Simulation summary

Tl$_{4}$GeS$_{4}$ [Cc]
functional: r2SCAN+rVV10
bulk modulus: 23 GPa